DFT results

| compound | case | theory | remark | ΔEB(O 1s, initial state) with respect to the pristine-film O average [eV] | initial-state O 1s core-level shift (CLS) from the same atom's binding energy in the pristine structure [eV] |
|---|---|---|---|---|---|
| amorphous oxide with a metal composition of In:Ga:Zn = 4:1:1 | O atom (bonded to 4 In; 2.70 Å from the defect) at an O vacancy (charge 0; the missing O was bonded to 4 In; nearest metals In at 1.8 Å, In at 2.1 Å, In at 2.2 Å, In at 2.8 Å and In at 3.5 Å) | r²SCAN | not checked against measurements; a learned potential made the glass; includes a lasting rearrangement of the glass; with the core hole its sign may differ | 0.14 | 0.21 |
| amorphous oxide of In and Ga in the atomic ratio 1:5 | O atom (bonded to 2 In and 1 Ga; 2.96 Å from the defect) at an O vacancy (charge +2; the missing O was bonded to 3 Ga; nearest metals Ga at 2.1 Å, Ga at 2.5 Å, Ga at 2.8 Å, Ga at 3.1 Å and Ga at 3.2 Å) | r²SCAN | not checked against measurements; a learned potential made the glass; without the cell's charged background, about 0.2 eV higher per unit of positive charge; with the core hole its sign may differ | -0.09 | -0.03 |